Compound & Symmetry & experiment & Theory & Remark & Result \\
\hline
orthorhombic SnSeS & No. 74 & - & PBE & - & crystallographic density D_x 4.835 g/cm^3; ⟨d_NN⟩ 2.656 Å; a-axis length 7.539 Å; b lattice parameter 7.788 Å; lattice constant c 10.75 Å; mean nearest-neighbour (NN) distance of sulfur for a coordination number of 3 2.619 Å \\
monoclinic Sc4AlInN6 & No. 8 & - & PBEsol & - & crystallographic density D_x 5.114 g/cm^3; ⟨d_NN⟩ 2.183 Å; a-axis length 16.30 Å; b lattice parameter 3.141 Å; lattice constant c 5.451 Å; lattice parameter β (conventional cell) 109.2 ° \\
cubic Si7C & No. 215 & - & PBEsol & - & crystallographic density D_x 2.512 g/cm^3; ⟨d_NN⟩ 2.124 Å; a-axis length 5.166 Å; mean nearest-neighbour (NN) distance of carbon for a coordination number of 4 2.004 Å; mean nearest-neighbour (NN) distance of silicon for a coordination number of 4 2.279 Å \\
Sb4SeS2Te3 & P1 & - & PBE+D3(BJ) & - & crystallographic density D_x 5.946 g/cm^3; ⟨d_NN⟩ 2.781 Å; a-axis length 8.173 Å; b lattice parameter 8.190 Å; lattice constant c 10.02 Å; mean nearest-neighbour (NN) distance of sulfur for a coordination number of 3 2.704 Å \\
orthorhombic PdPtGeSi & No. 31 & - & PBEsol & - & crystallographic density D_x 10.86 g/cm^3; ⟨d_NN⟩ 2.449 Å; a-axis length 3.568 Å; b lattice parameter 5.701 Å; lattice constant c 6.049 Å; mean nearest-neighbour (NN) distance of palladium for a coordination number of 10 2.697 Å \\
monoclinic SnGe5N8 & No. 6 & - & PBEsol & - & crystallographic density D_x 5.411 g/cm^3; ⟨d_NN⟩ 1.851 Å; a-axis length 8.105 Å; b lattice parameter 3.139 Å; lattice constant c 8.201 Å; lattice parameter β (conventional cell) 119.1 ° \\
tetragonal Nb5VAs2 & No. 115 & - & PBEsol & - & crystallographic density D_x 8.701 g/cm^3; ⟨d_NN⟩ 2.574 Å; a-axis length 5.047 Å; lattice constant c 4.986 Å; mean nearest-neighbour (NN) distance of vanadium for a coordination number of 14 2.919 Å; mean nearest-neighbour (NN) distance of niobium for a coordination number of 14 2.921 Å \\
trigonal B6N3As2P & No. 157 & - & PBE & - & crystallographic density D_x 4.178 g/cm^3; ⟨d_NN⟩ 1.722 Å; a-axis length 5.149 Å; lattice constant c 4.981 Å; mean nearest-neighbour (NN) distance of phosphorus for a coordination number of 4 1.891 Å; mean nearest-neighbour (NN) distance of arsenic for a coordination number of 4 1.977 Å \\
orthorhombic SnGeO4 & No. 31 & - & PBEsol & - & crystallographic density D_x 6.548 g/cm^3; ⟨d_NN⟩ 1.941 Å; a-axis length 3.066 Å; b lattice parameter 9.231 Å; lattice constant c 4.576 Å; mean nearest-neighbour (NN) distance of germanium for a coordination number of 6 1.928 Å \\
γ′-AlCo3 & - & - & LDA & - & crystallographic density D_x 8.149 g/cm^3; ⟨d_NN⟩ 2.449 Å; a-axis length 3.463 Å; mean nearest-neighbour (NN) distance of aluminum for a coordination number of 12 2.449 Å; mean nearest-neighbour (NN) distance of cobalt for a coordination number of 12 2.449 Å \\
In9Ga3Se9TeS2 & P31m & - & PBE+D3(BJ) & - & crystallographic density D_x 5.288 g/cm^3; ⟨d_NN⟩ 2.602 Å; a-axis length 6.857 Å; lattice constant c 16.54 Å; mean nearest-neighbour (NN) distance of sulfur for a coordination number of 3 2.533 Å; mean nearest-neighbour (NN) distance of tellurium for a coordination number of 3 2.817 Å \\
YInAl2O6 & Imm2 & - & PBE & - & crystallographic density D_x 5.666 g/cm^3; ⟨d_NN⟩ 1.963 Å; a-axis length 5.287 Å; b lattice parameter 7.555 Å; lattice constant c 5.189 Å; mean nearest-neighbour (NN) distance of yttrium for a coordination number of 5 2.307 Å \\
InGa5P3Sb2As & Pm & - & PBEsol & - & crystallographic density D_x 5.042 g/cm^3; ⟨d_NN⟩ 2.426 Å; a-axis length 7.073 Å; b lattice parameter 4.079 Å; lattice constant c 9.985 Å; lattice parameter β (conventional cell) 90.10 ° \\
L21 LuCu2In & - & a = 6.509 Å (MnCu2Al type) & PBEsol & - & crystallographic density D_x 10.30 g/cm^3; ⟨d_NN⟩ 2.795 Å; a-axis length 6.454 Å; mean nearest-neighbour (NN) distance of copper for a coordination number of 8 2.795 Å \\
IrRhO4 & Cmmm & - & PBE & - & crystallographic density D_x 9.191 g/cm^3; a-axis length 6.387 Å; b lattice parameter 6.447 Å; lattice constant c 3.151 Å; mean nearest-neighbour (NN) distance of rhodium for a coordination number of 6 2.002 Å; mean nearest-neighbour (NN) distance of iridium for a coordination number of 6 1.983 Å \\
cubic ZrOTe & No. 198 & - & PBE & - & crystallographic density D_x 6.902 g/cm^3; ⟨d_NN⟩ 2.404 Å; a-axis length 6.091 Å; mean nearest-neighbour (NN) distance of tellurium for a coordination number of 11 3.170 Å \\
cubic Mo12CoPtAl2 & No. 202 & - & PBE & - & crystallographic density D_x 9.937 g/cm^3; ⟨d_NN⟩ 2.542 Å; a-axis length 9.918 Å; mean nearest-neighbour (NN) distance of platinum for a coordination number of 12 2.809 Å; mean nearest-neighbour (NN) distance of cobalt for a coordination number of 12 2.743 Å \\
tetragonal ZnPb & No. 123 & - & PBEsol & doubtful: the k-mesh, or the interpolation on it, may be too coarse & crystallographic density D_x 9.957 g/cm^3; ⟨d_NN⟩ 3.095 Å; mean nearest-neighbour (NN) distance of lead for a coordination number of 12 3.238 Å; mean nearest-neighbour (NN) distance of zinc for a coordination number of 12 3.238 Å \\
monoclinic Mg4Zn2S3Te3 & No. 8 & - & r²SCAN & - & crystallographic density D_x 3.690 g/cm^3; ⟨d_NN⟩ 2.480 Å; a-axis length 7.306 Å; b lattice parameter 12.66 Å; lattice constant c 6.878 Å; lattice parameter β (conventional cell) 90.18 ° \\
monoclinic HfZrSn2S8 & No. 12 & - & r²SCAN & - & crystallographic density D_x 4.459 g/cm^3; ⟨d_NN⟩ 2.552 Å; mean nearest-neighbour (NN) distance of zirconium for a coordination number of 6 2.585 Å; mean nearest-neighbour (NN) distance of hafnium for a coordination number of 6 2.556 Å \\
cubic Na2TaNbO6 & No. 225 & - & PBEsol & - & crystallographic density D_x 5.620 g/cm^3; ⟨d_NN⟩ 2.135 Å; a-axis length 7.892 Å; mean nearest-neighbour (NN) distance of sodium for a coordination number of 12 2.790 Å \\
tetragonal Ge2TeS & No. 123 & - & PBEsol & - & crystallographic density D_x 5.603 g/cm^3; ⟨d_NN⟩ 2.826 Å; mean nearest-neighbour (NN) distance of sulfur for a coordination number of 6 2.827 Å; mean nearest-neighbour (NN) distance of tellurium for a coordination number of 6 2.827 Å \\
Cd2HfZrO6 & R3 & - & PBE & - & crystallographic density D_x 7.194 g/cm^3; ⟨d_NN⟩ 2.124 Å; a-axis length 5.640 Å; lattice constant c 14.84 Å; mean nearest-neighbour (NN) distance of zirconium for a coordination number of 6 2.133 Å; mean nearest-neighbour (NN) distance of hafnium for a coordination number of 6 2.107 Å \\
tetragonal Cs2PbGeBr6 & No. 87 & - & PBE & - & crystallographic density D_x 4.389 g/cm^3; ⟨d_NN⟩ 3.033 Å; a-axis length 8.149 Å; lattice constant c 11.68 Å; mean nearest-neighbour (NN) distance of lead for a coordination number of 6 3.019 Å; mean nearest-neighbour (NN) distance of germanium for a coordination number of 6 2.812 Å \\
triclinic Zn2CdSSe2 & No. 1 & - & r²SCAN & - & crystallographic density D_x 5.100 g/cm^3; ⟨d_NN⟩ 2.421 Å; a-axis length 6.994 Å; b lattice parameter 7.018 Å; lattice constant c 7.742 Å; mean nearest-neighbour (NN) distance of cadmium for a coordination number of 4 2.605 Å \\
Li4CuAgAu2O4 & Fmm2 & - & PBEsol & - & crystallographic density D_x 7.194 g/cm^3; ⟨d_NN⟩ 1.952 Å; a-axis length 3.846 Å; b lattice parameter 12.57 Å; lattice constant c 12.54 Å; mean nearest-neighbour (NN) distance of silver for a coordination number of 2 2.070 Å \\
orthorhombic Rb2HfI3Cl3 & No. 42 & - & PBE & - & crystallographic density D_x 3.875 g/cm^3; ⟨d_NN⟩ 2.916 Å; a-axis length 10.73 Å; b lattice parameter 11.62 Å; lattice constant c 11.50 Å; nearest-neighbor distance averaged over Cl atoms 2.428 Å \\
MgYLu & C2 & - & PBEsol & - & crystallographic density D_x 5.852 g/cm^3; ⟨d_NN⟩ 3.330 Å; a-axis length 10.09 Å; b lattice parameter 5.867 Å; lattice constant c 6.458 Å; lattice parameter β (conventional cell) 121.1 ° \\
monoclinic Y4Bi2NbSbO14 & No. 12 & - & PBE & - & crystallographic density D_x 6.478 g/cm^3; ⟨d_NN⟩ 2.124 Å; a-axis length 13.25 Å; b lattice parameter 7.493 Å; lattice constant c 7.667 Å; lattice parameter β (conventional cell) 125.3 ° \\
K2Na2H4SeS3 & Cm & - & r²SCAN & - & crystallographic density D_x 1.994 g/cm^3; ⟨d_NN⟩ 1.865 Å; a-axis length 8.387 Å; b lattice parameter 9.538 Å; lattice constant c 6.961 Å; lattice parameter β (conventional cell) 114.9 ° \\
monoclinic YInSc8Ga2N12 & No. 12 & - & r²SCAN & - & crystallographic density D_x 5.234 g/cm^3; ⟨d_NN⟩ 2.211 Å; a-axis length 9.031 Å; b lattice parameter 9.026 Å; lattice constant c 7.145 Å; lattice parameter β (conventional cell) 108.4 ° \\
tetragonal CrMo5Si2 & No. 115 & - & PBE & - & crystallographic density D_x 8.530 g/cm^3; ⟨d_NN⟩ 2.479 Å; a-axis length 4.885 Å; lattice constant c 4.795 Å; mean nearest-neighbour (NN) distance of chromium for a coordination number of 14 2.819 Å; mean nearest-neighbour (NN) distance of molybdenum for a coordination number of 14 2.822 Å \\